DFT results

PET-OMat-S (machine-learned potential) run on KNa2Au3SbP (space group R3m, No. 160), (0001)-plane biaxial strain: +1.6%, cell clamped out of plane finished: minimum optical phonon frequency ω_min at the Γ point (imaginary modes negative) = 32.89 1/cm